DFT (PBEsol) predicts that Tl<sub>2</sub>Zn<sub>4</sub>NbTa in P4/mmm, no. 123 (-1% equibiaxial strain in (110)) has a mean density of states in a window of roughly ±0.4 eV centred on E<sub>F</sub> of 0.309 states/eV per atom, a total energy per atom referenced to zero strain of 2.778 meV/atom and a half-trace of the in-plane stress tensor (compression negative) of -2.524 GPa.

DFT (r2SCAN) predicts that Ni<sub>4</sub>Pt<sub>7</sub> in P-1, no. 2 (remark: doubtful: the average over energy may be far from the value at the Fermi level itself, and can even change the other way) has a mean density of states in a window of roughly ±0.4 eV centred on E<sub>F</sub> of 0.972 states/eV per atom.

TM predicts that C<sub>4</sub>N<sub>5</sub>S<sub>3</sub> in P-1, no. 2 (pressurized to 4 GPa) has a mean density of states in a window of roughly ±0.4 eV centred on E<sub>F</sub> of 0.150 states/eV per atom.

r2SCAN+rVV10 predicts that Ni<sub>7</sub>CuAg<sub>2</sub>Ca<sub>2</sub> in Pm, no. 6 has a mean density of states in a window of roughly ±0.4 eV centred on E<sub>F</sub> of 0.955 states/eV per atom.

N12 gives MoTaHf<sub>4</sub>Zr<sub>2</sub>Ge<sub>4</sub> in I4mm, no. 107 a mean density of states in a window of roughly ±0.4 eV centred on E<sub>F</sub> of 0.678 states/eV per atom.

r2SCAN+rVV10 predicts that Al<sub>7</sub>NiRh<sub>2</sub>Ru<sub>4</sub> in C2/m, no. 12 has a mean density of states in a window of roughly ±0.4 eV centred on E<sub>F</sub> of 0.287 states/eV per atom.

BEEF-vdW gives UFe2Ge2 in I4/mmm (remark: doubtful: the cell isn't fully relaxed) a mean density of states in a window of roughly ±0.4 eV centred on E<sub>F</sub> of 1.233 states/eV per atom, a spin polarisation of the electronic states near the Fermi level of 41.87 % and a largest on-site spin moment of 2.158 μ_B.

SCAN+rVV10 predicts that Mo<sub>2</sub>TiSi<sub>3</sub>C<sub>6</sub> in P3m1, no. 156 has a mean density of states in a window of roughly ±0.4 eV centred on E<sub>F</sub> of 0.305 states/eV per atom.

DFT (PBEsol) predicts that GaLi<sub>3</sub>Zr<sub>2</sub> in Fmmm, no. 69 has a mean density of states in a window of roughly ±0.4 eV centred on E<sub>F</sub> of 0.555 states/eV per atom.

r2SCAN-L predicts that RhSb3Se3S5 in Cm has a mean density of states in a window of roughly ±0.4 eV centred on E<sub>F</sub> of 0.406 states/eV per atom.

DFT (r2SCAN) gives Bi<sub>2</sub>Sn<sub>3</sub>Se<sub>6</sub> in P-31m, no. 162 a mean density of states in a window of roughly ±0.4 eV centred on E<sub>F</sub> of 0.108 states/eV per atom.

DFT (r2SCAN) predicts that GaAlB<sub>4</sub> in C2/m, no. 12 has a mean density of states in a window of roughly ±0.4 eV centred on E<sub>F</sub> of 0.130 states/eV per atom and a ΔE vs. Immm order of 3.297 meV/atom.

r2SCAN+rVV10 predicts that Cu<sub>5</sub>Pt<sub>4</sub>Co<sub>3</sub> in P3m1, no. 156 has a mean density of states in a window of roughly ±0.4 eV centred on E<sub>F</sub> of 0.650 states/eV per atom, a spin polarisation of the electronic states near the Fermi level of -30.57 % and a largest on-site spin moment of 2.099 μ_B.

SOGGA11 predicts that Pt3BiSb2 in Cmcm has a mean density of states in a window of roughly ±0.4 eV centred on E<sub>F</sub> of 0.451 states/eV per atom.

optB88-vdW predicts that HfScIr2 in P42/mmc (+3.6% uniaxial strain along [100]) (remark: doubtful: the cells may differ in a second way, such as a distortion that only some of them made, so their differences needn't come from the stated change) has a mean density of states in a window of roughly ±0.4 eV centred on E<sub>F</sub> of 0.577 states/eV per atom.

mBEEF gives Mn<sub>2</sub>LaGeSi in I4mm, no. 107 (ferromagnetic (001) sheets with alternating magnetization) a mean density of states in a window of roughly ±0.4 eV centred on E<sub>F</sub> of 0.760 states/eV per atom and a largest on-site spin moment of 3.094 μ_B.

hybrid DFT (HSE06) predicts that AlMg<sub>3</sub>Pd<sub>4</sub> in Im-3m, no. 229 has a mean density of states in a window of roughly ±0.4 eV centred on E<sub>F</sub> of 0.296 states/eV per atom.

DFT (LDA) predicts that SnGa<sub>5</sub>Ba<sub>5</sub> in P-6m2, no. 187 (-1.2% equibiaxial strain in (0001)) has a mean density of states in a window of roughly ±0.4 eV centred on E<sub>F</sub> of 0.430 states/eV per atom.

rev-vdW-DF2 gives Ga<sub>6</sub>InN<sub>4</sub>As<sub>3</sub> in R3m, no. 160 (+1% equibiaxial strain in (0001)) a mean density of states in a window of roughly ±0.4 eV centred on E<sub>F</sub> of 0.108 states/eV per atom.

hybrid DFT (HSE06) gives Al<sub>3</sub>B<sub>3</sub>Sb<sub>4</sub>As<sub>2</sub> in P3m1, no. 156 (-0.8% equibiaxial strain in (0001)) a mean density of states in a window of roughly ±0.4 eV centred on E<sub>F</sub> of 0.052 states/eV per atom, a total energy per atom referenced to zero strain of 1.440 meV/atom and a half-trace of the in-plane stress tensor (compression negative) of -1.361 GPa.

HISS predicts that SnRhHf in Pnma, no. 62 has a mean density of states in a window of roughly ±0.4 eV centred on E<sub>F</sub> of 0.435 states/eV per atom.

DFT (r2SCAN) gives Ba3Nb2TiO9 in P-3m1 a mean density of states in a window of roughly ±0.4 eV centred on E<sub>F</sub> of 0.241 states/eV per atom.

MGGAC predicts that ZnIr<sub>3</sub>V<sub>2</sub> in P4/mmm, no. 123 (keeping the V<sub>2</sub>Au<sub>3</sub>Zn lattice) has a mean density of states in a window of roughly ±0.4 eV centred on E<sub>F</sub> of 0.944 states/eV per atom.

MS-PBEl gives Pd<sub>9</sub>FeTi<sub>2</sub> in P4/mmm, no. 123 (applied [001]–[100] shear of +4.5%) a mean density of states in a window of roughly ±0.4 eV centred on E<sub>F</sub> of 0.525 states/eV per atom, a spin polarisation of the electronic states near the Fermi level of -12.82 % and a largest on-site spin moment of 3.510 μ_B.

SOGGA predicts that Sn<sub>3</sub>Na<sub>2</sub>GeTe<sub>6</sub> in C2/m, no. 12 (keeping the Ag<sub>2</sub>Sn<sub>3</sub>GeTe<sub>6</sub> lattice) has a mean density of states in a window of roughly ±0.4 eV centred on E<sub>F</sub> of 0.376 states/eV per atom.

rMS-RPBEl predicts that URe2 in P63/mmc (+2% uniaxial strain along [0001]) has a mean density of states in a window of roughly ±0.4 eV centred on E<sub>F</sub> of 1.710 states/eV per atom.

vdW-DF gives CrHf<sub>2</sub>Si<sub>2</sub> in C2/m, no. 12 (spin-unpolarized) a mean density of states in a window of roughly ±0.4 eV centred on E<sub>F</sub> of 0.733 states/eV per atom.

rev-vdW-DF2 predicts that VSeTe in P-3m1, no. 164 (keeping the MoSeTe lattice) has a mean density of states in a window of roughly ±0.4 eV centred on E<sub>F</sub> of 0.652 states/eV per atom, a spin polarisation of the electronic states near the Fermi level of -18.38 % and a largest on-site spin moment of 0.886 μ_B.

HISS predicts that RuCoNi2Si8 in R-3m (at 12 GPa) has a mean density of states in a window of roughly ±0.4 eV centred on E<sub>F</sub> of 0.179 states/eV per atom.

DFT (PBEsol) gives BaTa4O6 in P4/mmm a mean density of states in a window of roughly ±0.4 eV centred on E<sub>F</sub> of 0.208 states/eV per atom, a Voigt–Reuss–Hill shear modulus of 132.3 GPa, an isotropic Young's modulus in the Voigt–Reuss–Hill (VRH) scheme of 331.0 GPa, a stiffness matrix element C11 of 505.1 GPa, a stiffness matrix element C12 of 105.2 GPa and a stiffness matrix element C13 of 114.1 GPa.

SOGGA11 gives Co<sub>2</sub>Zr<sub>2</sub>GeSb in I-42d, no. 122 a mean density of states in a window of roughly ±0.4 eV centred on E<sub>F</sub> of 1.193 states/eV per atom.

DFT (r2SCAN) predicts that Hg<sub>5</sub>SnS<sub>6</sub> in P2/m, no. 10 has a mean density of states in a window of roughly ±0.4 eV centred on E<sub>F</sub> of 0.186 states/eV per atom.